Q: What does PBEsol+D3 give for Be2Br3Cl (Cm)?
A: The mixing energy relative to BeCl2 and BeBr2 in the Ibam structure is 2.890 meV/atom.

Q: What does r2SCAN+D3(BJ) give for BeBrCl (Ima2)?
A: The mixing energy relative to BeCl2 and BeBr2 in the Ibam structure is 2.455 meV/atom.